Q: What does ωB97M-V/SMD//B3LYP-D4 give for the aqueous cleavage of the Si-C bond of Si(OH)3-C2H5 (a cluster model of a low-k film, as made or after a plasma) by acid hydrolysis with H3O⁺ (3 further explicit waters, etchant at 1 mol/L, dissociative path) (remark: this method missed its lab check; no saddle was found, so a constrained structure stands in for it; probably too high, as the hydronium must stay beside the bond)?
A: The electronic energy of the second transition state relative to the separated reactants (Si-O forms) is 94.5 kJ/mol.

Q: What does ωB97M-V/SMD//B3LYP-D4 give for Ti-O bond breaking by aqueous HF/H3O⁺ etchant in the Ti(OH)3-OSi(OH)3 cluster model of Ti silicate (3 further explicit waters, etchant at 1 mol/L, its parts already together, a path on which the metal first binds the new group) (remark: this method missed its lab check; a structure keeps a stray imaginary mode; includes the metal's uptake of water; the metal may hold too few waters; forms with a further bridge, which can be much lower, were left out)?
A: The electronic energy of the second transition state relative to the separated reactants (H transfer) is -116.6 kJ/mol.

Q: What does ωB97M-V/SMD//B3LYP-D4 give for the breaking of the Ta-O bond in a cluster model of Ta2O5, TaO(OH)2-OTaO(OH)2, on reaction with HF2⁻ in the aqueous phase (4 further explicit waters, etchant at 1 mol/L, a path on which the metal first binds the new group) (remark: this method missed its lab check; no saddle was found, so a constrained structure stands in for it; includes the metal's uptake of water; the metal may hold too few waters; forms with a further bridge, which can be much lower, were left out)?
A: The electronic energy of the second transition state relative to the separated reactants (Ta-F forms and H transfer) is -170.2 kJ/mol.

Q: What does ωB97M-V/SMD//B3LYP-D4 give for the aqueous cleavage of the Si-Si bond of SiH2(SiH3)-SiH3 (a cluster model of silicon) by HF2⁻ (6 further explicit waters, etchant at 1 mol/L, associative path) (remark: this method missed its lab check; no saddle was found, so a constrained structure stands in for it)?
A: The electronic energy of the second transition state relative to the separated reactants (Si-Si breaks and H transfer) is 79.5 kJ/mol and the electronic energy of the third transition state relative to the separated reactants (Si-F forms and H transfer) is 73.9 kJ/mol.

Q: What does ωB97M-V/SMD//B3LYP-D4 give for the splitting of the silicon–chlorine bond of Si(SiH3)3–Cl (a cluster mimicking silicon etched with a halogen) by HF2⁻ in water (2 further explicit waters, etchant at 1 mol/L, associative path) (remark: this method missed its lab check; no saddle was found, so a constrained structure stands in for it)?
A: The electronic energy of the second transition state relative to the separated reactants (Si-Cl breaks) is -72.8 kJ/mol.

Q: What does ωB97M-V/SMD//B3LYP-D4 give for the Ti(OH)3-NHTi(OH)3 + NH3 reaction in water (Ti–N cleavage, cluster model of an oxidized Ti nitride surface) (3 further explicit waters, etchant at 1 mol/L, a path on which the metal first binds the new group) (remark: this method missed its lab check; no saddle was found, so a constrained structure stands in for it; includes the metal's uptake of water; the metal may hold too few waters; forms with a further bridge, which can be much lower, were left out)?
A: The electronic energy of the second transition state relative to the separated reactants (Ti-N breaks) is -91.8 kJ/mol.

Task: estimate the ωB97M-V/SMD//B3LYP-D4 result for H3PO4-mediated Si–N bond breaking with H3O⁺ participation in the Si(NHSiH3)F2-NHSiH3 cluster model of SiN_x in aqueous media (3 further explicit waters, etchant at 1 mol/L, its parts already together, associative path) (remark: this method missed its lab check; the vibrations don't confirm a saddle).
Answer: electronic energy of the second transition state relative to the separated reactants (Si-N breaks) -43.7 kJ/mol

Q: What does ωB97M-V/SMD//B3LYP-D4 give for HF-induced splitting of WO2(OH)-OWO2OH (WO3 model cluster) at its W–O bond under aqueous conditions (1 further explicit water, etchant at 1 mol/L, a path on which the metal first binds the new group) (remark: this method missed its lab check; the vibrations don't confirm a saddle; includes the metal's uptake of water; the metal may hold too few waters; forms with a further bridge, which can be much lower, were left out)?
A: The electronic energy of the second transition state relative to the separated reactants (W-O breaks) is -51.0 kJ/mol.

Q: What does ωB97M-V/SMD//B3LYP-D4 give for the breaking of the Si-Ge bond in a cluster model of SiGe, Si(GeH3)(SiH3)(OH)-GeH3, on reaction with HF2⁻ in the aqueous phase (3 further explicit waters, etchant at 1 mol/L, associative path) (remark: this method missed its lab check; no saddle was found, so a constrained structure stands in for it)?
A: The electronic energy of the second transition state relative to the separated reactants (Si-Ge breaks) is -8.8 kJ/mol.